Computed values

Task: estimate the r2SCAN+rVV10 result for the band of the symmetric C-H stretch of CH3 bonded to C (6 modes per cell) at the reacting site after the step O-H* + Hf(NEt2)4 → O-Hf(NEt2)3* + HNEt2 on low-cristobalite SiO2(101) (single-silanol coverage: 4.9 nm⁻²) (1.6 nm² supercell) (remark: such values missed their lab check in r2SCAN+rVV10; the product may have lower forms).
Answer: ω_harm (lowest mode of the band) 3010 cm^-1 and harmonic wavenumber of the highest mode in the band 3020 cm^-1